* Sn2Pt2SSe7 (P3m1): PBE+D3(BJ) near-Fermi-level density of states (DOS, window half-width ≈ 0.4 eV) 0.173 states/eV per atom
* ZrTi3Si8 (C222): PBEsol near-Fermi-level density of states (DOS, window half-width ≈ 0.4 eV) 0.347 states/eV per atom
* TaN (P-62m): rev-vdW-DF2 near-Fermi-level density of states (DOS, window half-width ≈ 0.4 eV) 0.103 states/eV per atom
* NbMoS4 (P-3m1), As substituting for S (site 2 of 4), 12.5% As: SCAN near-Fermi-level density of states (DOS, window half-width ≈ 0.4 eV) 0.329 states/eV per atom
* WZrSeTe3 (P3m1), Sb substituting for Zr, 1 in 4: optB88-vdW near-Fermi-level density of states (DOS, window half-width ≈ 0.4 eV) 0.379 states/eV per atom
* CoNiSi4 (R-3m), neutral Co vacancy (VCo), supercell of 24 atoms: LDA near-Fermi-level density of states (DOS, window half-width ≈ 0.4 eV) 0.255 states/eV per atom
* HfTi3N2 (Amm2), Sn replacing Ti (SnTi) (site 2 of 2), Sn doping level: 16.7%: PBEsol+SOC near-Fermi-level density of states (DOS, window half-width ≈ 0.4 eV) 0.563 states/eV per atom
* hcp Pd (P6_3/mmc), (10-10)-oriented surface, 11.8 Å thick film: PBEsol near-Fermi-level density of states (DOS, window half-width ≈ 0.4 eV) 1.740 states/eV per atom
* Hf2Si (I4/mcm): PBE near-Fermi-level density of states (DOS, window half-width ≈ 0.4 eV) 0.433 states/eV per atom
* half-Heusler NiMnSb (F-43m), Ge replacing Sb (GeSb), Ge doping level: 12.5%: PBEsol near-Fermi-level density of states (DOS, window half-width ≈ 0.4 eV) 0.304 states/eV per atom, spin polarisation of the electronic states near the Fermi level 69.32 %, total spin moment ms of the cell 31 μ_B, highest spin moment of any atom 3.615 μ_B
* MoTiSe2Te2 (P3m1): vdW-DF-cx near-Fermi-level density of states (DOS, window half-width ≈ 0.4 eV) 0.391 states/eV per atom
* Nb3B4 (Immm), at a (001) biaxial strain of -2%: PBE near-Fermi-level density of states (DOS, window half-width ≈ 0.4 eV) 0.293 states/eV per atom
* Pt6Se5STe6 (P31m): rev-vdW-DF2 (remark: doubtful) near-Fermi-level density of states (DOS, window half-width ≈ 0.4 eV) 0.355 states/eV per atom
* ZrTe2 (P-3m1), under +1% of biaxial strain in the (0001) plane: LDA near-Fermi-level density of states (DOS, window half-width ≈ 0.4 eV) 0.335 states/eV per atom
* Ti2NP (R-3m), Se replacing P (SeP), Se doping level: 14.3%: PBE (remark: doubtful: the average over energy may be far from the value at the Fermi level itself, and can even change the other way) near-Fermi-level density of states (DOS, window half-width ≈ 0.4 eV) 0.452 states/eV per atom
* NbW2SnS8 (P-6m2), P replacing S (PS) (site 2 of 4), substitution level 1/24: rev-vdW-DF2 near-Fermi-level density of states (DOS, window half-width ≈ 0.4 eV) 0.266 states/eV per atom
* ReMoO6 (P4mm), Nb replacing Mo (NbMo), substitution level 1/4: PBE near-Fermi-level density of states (DOS, window half-width ≈ 0.4 eV) 0.166 states/eV per atom
* PdPtSe4 (P2_1/c): PBEsol near-Fermi-level density of states (DOS, window half-width ≈ 0.4 eV) 0.578 states/eV per atom
* HfZrTi4N6 (P-1), neutral N vacancy (VN) (next to 6 Ti), supercell of 24 atoms: r²SCAN near-Fermi-level density of states (DOS, window half-width ≈ 0.4 eV) 0.394 states/eV per atom
* Ag3Pd (Pm-3m): PBEsol near-Fermi-level density of states (DOS, window half-width ≈ 0.4 eV) 0.272 states/eV per atom, Drude ħω_p (rms average over x, y and z) 7.310 eV, orientation-averaged ρλ product 9.641 10⁻¹⁶ Ω m², enthalpy of mixing ΔH_mix with respect to pure Fm-3m silver and Fm-3m palladium -47.25 meV/atom
* CoNi3Si8 (Pm-3m), neutral Co self-interstitial (Co_{i}), supercell of 24 atoms: MS2 near-Fermi-level density of states (DOS, window half-width ≈ 0.4 eV) 0.198 states/eV per atom
* NiCu (P-6m2), Co replacing Cu (CoCu), Co doping level: 5.56%: LDA near-Fermi-level density of states (DOS, window half-width ≈ 0.4 eV) 1.155 states/eV per atom, spin polarisation of the electronic states near the Fermi level -26.91 %, total spin moment ms of the cell 5.597 μ_B
* Si4GeC3 (P-43m), B substituting for Ge, 1 in 4: PBEsol (remark: doubtful) near-Fermi-level density of states (DOS, window half-width ≈ 0.4 eV) 0.181 states/eV per atom
* RuCuAl4 (I422), neutral Cu on the Ru site (CuRu), supercell of 24 atoms: PBEsol near-Fermi-level density of states (DOS, window half-width ≈ 0.4 eV) 0.463 states/eV per atom
* SnSi7 (P3m1), As replacing Sn (AsSn), substitution level 1/4: GFN1-xTB (tight binding) near-Fermi-level density of states (DOS, window half-width ≈ 0.4 eV) 0.174 states/eV per atom
* Cu3Zr2Zn (P-3m1): PBE near-Fermi-level density of states (DOS, window half-width ≈ 0.4 eV) 0.644 states/eV per atom
* lautite (CuAsS) (Pnma): PBEsol near-Fermi-level density of states (DOS, window half-width ≈ 0.4 eV) 0.105 states/eV per atom
* GeSi4C (P3m1), neutral O interstitial defect (O_{i}), supercell of 24 atoms: SCAN near-Fermi-level density of states (DOS, window half-width ≈ 0.4 eV) 0.072 states/eV per atom
* NiCo2S4 (I4_1/amd), Mg replacing Co (MgCo), substitution level 1/8: r²SCAN near-Fermi-level density of states (DOS, window half-width ≈ 0.4 eV) 0.606 states/eV per atom
* Cu3Au-type Ag3Au: PBE near-Fermi-level density of states (DOS, window half-width ≈ 0.4 eV) 0.281 states/eV per atom, GH 28.18 GPa, E_Hill 77.45 GPa, enthalpy of mixing ΔH_mix with respect to pure Fm-3m silver and Fm-3m gold -45.25 meV/atom
* PtNiAg2Al6 (Cm), Si replacing Al (SiAl) (next to 3 Ag, 6 Al, 1 Ni and 1 Pt), Si doping level: 16.7%: PBE near-Fermi-level density of states (DOS, window half-width ≈ 0.4 eV) 0.261 states/eV per atom
* Ti2GeNi3 (C2): BLYP near-Fermi-level density of states (DOS, window half-width ≈ 0.4 eV) 0.754 states/eV per atom